| crystal | space group | theory | E<sub>mix</sub> (ref. IrSbSe and IrSbS, both P213) [meV atom⁻¹] |
|---|---|---|---|
| Ir4 S1 Sb4 Se3 | R3 | r2SCAN | 8.343 |